compound & symmetry & functional & bulk modulus [GPa] \\
\hline
orthorhombic PtIrWV & Pmmm & HSE & 327 \\
CdGa4P4Se & R3m & PET-OMAD-S (machine-learned potential) & 72 \\
In5NP3As & R3m & MACE-MPA-0 (machine-learned potential) & 69 \\
cubic ZnMg$_{3}$Se$_{4}$ & P-43m & GGA-PBEsol & 51 \\
tetragonal ScYO$_{2}$S & P4mm & GGA-PBEsol & 107 \\
tetragonal InZnTi$_{2}$ & P4/mmm & HSE & 110 \\
orthorhombic HRhS$_{2}$ & Pmn2$_{1}$ & vdW-DF-cx & 40 \\
monoclinic MgHg$_{2}$CdS$_{4}$ & Cm & MACE-MPA-0 (machine-learned potential) & 50 \\
monoclinic CdCu$_{2}$SiS$_{2}$Te$_{2}$ & C2 & PET-OMat-S (machine-learned potential) & 58 \\
tetragonal CuNi$_{2}$Si & I4/mmm & GGA-PBEsol & 219 \\
monoclinic Mg$_{2}$Pt$_{4}$Y$_{3}$Ca & C2 & PET-OMAD-S (machine-learned potential) & 94 \\
rhombohedral GaZr$_{2}$N & R-3m & LDA & 164 \\
tetragonal Co$_{4}$FeGe$_{3}$ & P4/mmm & GGA-PBEsol & 180 \\
orthorhombic Nb$_{2}$BaO$_{6}$ & Pbam & GGA-PBEsol & 126 \\
tetragonal Au$_{2}$IrCd$_{3}$ & P4/mmm & HSE & 119 \\
rhombohedral Be$_{3}$Sr$_{3}$SbAs$_{2}$H$_{3}$ & R3 & GGA-PBEsol & 60 \\